Q: What does HSE06 on r2SCAN geometries give for an In atom (with a share of the trapped electrons; neighbours O at 2.11, 2.16, 2.23 and 2.54 Å; nearest metal In at 2.87 Å; 1.7 Å from the defect) at an O vacancy (charge 0; the missing O was bonded to 3 In; nearest metals In at 1.7 Å, In at 2.1 Å, In at 3.4 Å, In at 3.6 Å and In at 3.8 Å) in amorphous oxide of In and Zn in the atomic ratio 2:1 (remark: such values missed their lab check, which had only other elements; a learned potential made the glass; it may ionize in a larger cell)?
A: The quadrupole coupling C_Q of ¹¹⁵In is -254 MHz and the field-gradient asymmetry η is 0.35.

Q: What does HSE06 on r2SCAN geometries give for an In atom (bonded to 5 O; 3.28 Å from the defect) at an O vacancy holding one H (charge -1; as H on metal; the missing O was bonded to 1 In, 1 Ga and 1 Zn; nearest metals Ga at 1.5 Å, Zn at 1.7 Å, In at 2.3 Å, Zn at 3.0 Å and Zn at 3.3 Å) in a-InGaZnO4 at a low density of 5.24 g/cm³ (remark: such values missed their lab check, which had only other elements; a learned potential made the glass; it may ionize in a larger cell; metals trap two of the electrons, and in HSE06 such forms are almost never as stable as charge +1)?
A: The quadrupole coupling C_Q of ¹¹⁵In is -164 MHz.

Q: What does r2SCAN meta-GGA give for an In atom (bonded to 5 O; to 6 O without the defect; 3.38 Å from the defect) at an O vacancy holding one H (charge +1; as H on metal; the missing O was bonded to 4 In; nearest metals In at 2.0 Å, In at 2.5 Å, In at 2.6 Å, In at 3.4 Å and In at 4.2 Å) in amorphous 10:1:1 indium-gallium-zinc oxide (remark: such values missed their lab check, which had only other elements; a learned potential made the glass)?
A: The quadrupole coupling C_Q of ¹¹⁵In is 234 MHz and the field-gradient asymmetry η is 0.63.

Task: estimate the HSE06 on r2SCAN geometries result for an In atom (with a share of the trapped electrons; neighbours O at 2.13, 2.16, 2.19, 2.35 and 2.37 Å; nearest metal In at 3.14 Å; 1.92 Å from the defect) at an O vacancy (charge 0; the missing O was bonded to 4 In; nearest metals In at 1.7 Å, In at 1.9 Å, In at 2.3 Å, In at 2.4 Å and Ga at 3.5 Å) in amorphous oxide of In and Ga in the atomic ratio 2:1 (remark: such values missed their lab check, which had only other elements; a learned potential made the glass; it may ionize in a larger cell).
Answer: quadrupole coupling C_Q of ¹¹⁵In 234 MHz and field-gradient asymmetry η 0.57

Q: What does LAK on r2SCAN geometries give for an In atom (neighbours O at 2.08, 2.08, 2.12, 2.18 and 2.18 Å; nearest metal In at 3.24 Å; 2.55 Å from the defect) at interstitial H (charge +1; as a hydroxyl; nearest metals In at 2.5 Å, In at 2.6 Å, In at 2.7 Å, In at 2.8 Å and In at 3.0 Å) in amorphous form of In2O3 (remark: such values missed their lab check, which had only other elements; a learned potential made the glass)?
A: The quadrupole coupling C_Q of ¹¹⁵In is -199 MHz and the field-gradient asymmetry η is 0.81.

Task: estimate the r2SCAN meta-GGA result for an In atom (bonded to 5 O; 3.86 Å from the defect) at an O vacancy (charge +2; the missing O was bonded to 2 Ga and 1 Zn; nearest metals Zn at 2.2 Å, In at 2.5 Å, Ga at 2.7 Å, Ga at 3.0 Å and Zn at 3.2 Å) in amorphous In-Ga-Zn oxide (In:Ga:Zn = 2:3:1) (remark: such values missed their lab check, which had only other elements; a learned potential made the glass).
Answer: quadrupole coupling C_Q of ¹¹⁵In 354 MHz and field-gradient asymmetry η 0.80

Task: estimate the LAK on r2SCAN geometries result for an In atom (bonded to 5 O at 2.06 to 2.38 Å) in amorphous In-Ga-Zn oxide (In:Ga:Zn = 5:1:6) (defect-free, quenched sample 7) (remark: such values missed their lab check, which had only other elements; a learned potential made the glass; the sign means little, as η is near 1).
Answer: quadrupole coupling C_Q of ¹¹⁵In -271 MHz

Q: What does HSE06 on r2SCAN geometries give for an In atom (bonded to 6 O; 2.68 Å from the defect) (the lower in coupling of 2 such) at interstitial H (charge +1; as a hydroxyl; nearest metals In at 2.6 Å, In at 2.7 Å, In at 2.7 Å, In at 3.0 Å and In at 3.1 Å) in amorphous 4:1:1 indium-gallium-zinc oxide (remark: such values missed their lab check, which had only other elements; a learned potential made the glass)?
A: The quadrupole coupling C_Q of ¹¹⁵In is -209 MHz.

Q: What does LAK on r2SCAN geometries give for an In atom (with a share of the trapped electrons; neighbours O at 2.24, 2.25, 2.30 and 2.33 Å; nearest metal In at 3.01 Å; 1.65 Å from the defect) at an O vacancy (charge 0; the missing O was bonded to 3 In and 1 Ga; nearest metals In at 1.7 Å, In at 2.0 Å, Ga at 2.4 Å, In at 2.7 Å and In at 3.6 Å) in amorphous In-Ga oxide (In:Ga = 3:1) (remark: such values missed their lab check, which had only other elements; a learned potential made the glass)?
A: The quadrupole coupling C_Q of ¹¹⁵In is -227 MHz and the field-gradient asymmetry η is 0.27.

Task: estimate the r2SCAN meta-GGA result for an In atom (bonded to 6 O; 3.30 Å from the defect) at an O vacancy holding two H (charge +2; as one H on metal and a hydroxyl; the missing O was bonded to 2 In and 2 Zn; nearest metals Zn at 1.9 Å, In at 2.4 Å, Zn at 2.7 Å, In at 2.7 Å and Zn at 3.1 Å) in amorphous oxide of In and Zn in the atomic ratio 1:2 (remark: such values missed their lab check, which had only other elements; a learned potential made the glass).
Answer: quadrupole coupling C_Q of ¹¹⁵In 175 MHz and field-gradient asymmetry η 0.78

Task: estimate the LAK on r2SCAN geometries result for an In atom (bonded to 7 O; to 6 O without the defect; 2.65 Å from the defect) at interstitial H (charge +1; as a hydroxyl; nearest metals Ga at 2.3 Å, In at 2.7 Å, Ga at 3.1 Å, In at 3.3 Å and Ga at 3.3 Å) in amorphous oxide of In and Ga in the atomic ratio 1:2 (remark: such values missed their lab check, which had only other elements; a learned potential made the glass).
Answer: quadrupole coupling C_Q of ¹¹⁵In 238 MHz

Task: estimate the r2SCAN with semicore states result for an In atom (bonded to 5 O at 2.07 to 2.23 Å) in amorphous oxide of In and Zn in the atomic ratio 5:1 (defect-free, melt-quenched sample 4) (remark: such values missed their lab check, which had only other elements; a learned potential made the glass).
Answer: quadrupole coupling C_Q of ¹¹⁵In -164 MHz

Task: estimate the LAK on r2SCAN geometries result for an In atom (bonded to 6 O; to 5 O without the defect; 3.91 Å from the defect) at an O vacancy holding one H (charge -1; as H on metal; the missing O was bonded to 2 In and 1 Ga; nearest metals Ga at 1.6 Å, In at 1.6 Å, In at 2.8 Å, Ga at 3.2 Å and Zn at 3.5 Å) in amorphous 2:1:2 indium-gallium-zinc oxide (remark: such values missed their lab check, which had only other elements; a learned potential made the glass; it may ionize in a larger cell; metals trap two of the electrons, and in HSE06 such forms are almost never as stable as charge +1).
Answer: quadrupole coupling C_Q of ¹¹⁵In 182 MHz

Q: What does LAK on r2SCAN geometries give for an In atom (bonded to 6 O at 2.11 to 2.24 Å) in amorphous 2:1:3 indium-gallium-zinc oxide (defect-free, melt-quenched sample 4) (remark: such values missed their lab check, which had only other elements; a learned potential made the glass)?
A: The quadrupole coupling C_Q of ¹¹⁵In is -145 MHz.

Q: What does r2SCAN with semicore states give for an In atom (bonded to 6 O at 2.07 to 2.32 Å) in amorphous 1:3:2 indium-gallium-zinc oxide (defect-free, melt-quenched sample 8) (remark: such values missed their lab check, which had only other elements; a learned potential made the glass)?
A: The quadrupole coupling C_Q of ¹¹⁵In is -213 MHz.

Task: estimate the LAK on r2SCAN geometries result for an In atom (bonded to 4 O; to 5 O without the defect; 1.98 Å from the defect) at an O vacancy (charge 0; the missing O was bonded to 3 In; nearest metals In at 1.7 Å, In at 2.0 Å, In at 2.3 Å, Ga at 3.0 Å and Ga at 3.5 Å) in amorphous 3:2:1 indium-gallium-zinc oxide (remark: such values missed their lab check, which had only other elements; a learned potential made the glass; the sign means little, as η is near 1).
Answer: quadrupole coupling C_Q of ¹¹⁵In -114 MHz

Q: What does r2SCAN meta-GGA give for an In atom (bonded to 5 O; 3.84 Å from the defect) at an O vacancy (charge +2; the missing O was bonded to 3 Ga; nearest metals Ga at 1.7 Å, Ga at 2.1 Å, Ga at 2.2 Å, Ga at 2.5 Å and Ga at 3.3 Å) in amorphous oxide of In and Ga in the atomic ratio 1:5 (remark: such values missed their lab check, which had only other elements; a learned potential made the glass)?
A: The quadrupole coupling C_Q of ¹¹⁵In is -264 MHz and the field-gradient asymmetry η is 0.49.

Q: What does r2SCAN meta-GGA give for an In atom (bonded to 5 O; 3.51 Å from the defect) at an O vacancy holding one H (charge +1; as H on metal; the missing O was bonded to 3 Ga; nearest metals Ga at 1.7 Å, Ga at 2.0 Å, Ga at 2.3 Å, Ga at 3.3 Å and In at 3.5 Å) in amorphous oxide of In and Ga in the atomic ratio 1:1 (remark: such values missed their lab check, which had only other elements; a learned potential made the glass)?
A: The quadrupole coupling C_Q of ¹¹⁵In is 287 MHz and the field-gradient asymmetry η is 0.61.

Q: What does HSE06 on r2SCAN geometries give for an In atom (bonded to 6 O; 3.56 Å from the defect) at interstitial H (charge -1; as a hydroxyl; nearest metals Zn at 2.4 Å, Zn at 2.5 Å, Zn at 2.6 Å, Zn at 2.8 Å and In at 3.3 Å) in amorphous oxide of In and Zn in the atomic ratio 1:1 (remark: such values missed their lab check, which had only other elements; a learned potential made the glass; it may ionize in a larger cell; metals trap two of the electrons, and in HSE06 such forms are almost never as stable as charge +1; the sign means little, as η is near 1)?
A: The quadrupole coupling C_Q of ¹¹⁵In is -218 MHz.

Task: estimate the r2SCAN with semicore states result for an In atom (bonded to 5 O at 2.09 to 2.28 Å) in amorphous In-Zn oxide (In:Zn = 1:3) (defect-free, quenched sample 6) (remark: such values missed their lab check, which had only other elements; a learned potential made the glass).
Answer: quadrupole coupling C_Q of ¹¹⁵In -159 MHz

Task: estimate the r2SCAN meta-GGA result for an In atom (bonded to 6 O; 3.85 Å from the defect) at an O vacancy holding one H (charge +1; as H on metal; the missing O was bonded to 2 In and 2 Zn; nearest metals Zn at 1.7 Å, Zn at 1.8 Å, In at 2.5 Å, In at 2.7 Å and Zn at 3.6 Å) in amorphous 3:1:1 indium-gallium-zinc oxide (remark: such values missed their lab check, which had only other elements; a learned potential made the glass).
Answer: quadrupole coupling C_Q of ¹¹⁵In 145 MHz and field-gradient asymmetry η 0.20

Task: estimate the HSE06 on r2SCAN geometries result for an In atom (bonded to 5 O and 1 H; to 6 O without the defect; 1.87 Å from the defect) at an O vacancy with one H 4.0 Å away (charge -1; as H on metal; the missing O was bonded to 2 In and 2 Zn; the metals nearest to the vacant site are In at 1.3 Å, In at 1.7 Å, In at 2.8 Å, Zn at 3.8 Å and Ga at 3.8 Å) in amorphous 3:1:2 indium-gallium-zinc oxide (remark: such values missed their lab check, which had only other elements; a learned potential made the glass; metals trap two of the electrons, and in HSE06 such forms are almost never as stable as charge +1).
Answer: quadrupole coupling C_Q of ¹¹⁵In 121 MHz

Task: estimate the r2SCAN meta-GGA result for an In atom (bonded to 5 O; 2.85 Å from the defect) at an O vacancy holding two H (charge +2; as one H on metal and a hydroxyl; the missing O was bonded to 2 In and 2 Zn; nearest metals Zn at 1.9 Å, Zn at 1.9 Å, In at 2.6 Å, In at 2.9 Å and Zn at 3.3 Å) in amorphous oxide of In and Zn in the atomic ratio 1:5 (remark: such values missed their lab check, which had only other elements; a learned potential made the glass).
Answer: quadrupole coupling C_Q of ¹¹⁵In 251 MHz and field-gradient asymmetry η 0.26

Task: estimate the r2SCAN meta-GGA result for an In atom (bonded to 6 O; 3.67 Å from the defect) at an O vacancy (charge 0; the missing O was bonded to 2 In and 2 Zn; nearest metals Zn at 1.5 Å, In at 1.9 Å, In at 2.0 Å, Zn at 2.9 Å and Zn at 3.5 Å) in amorphous 5:1:3 indium-gallium-zinc oxide (remark: such values missed their lab check, which had only other elements; a learned potential made the glass; the structure isn't a minimum in HSE06).
Answer: quadrupole coupling C_Q of ¹¹⁵In -239 MHz and field-gradient asymmetry η 0.50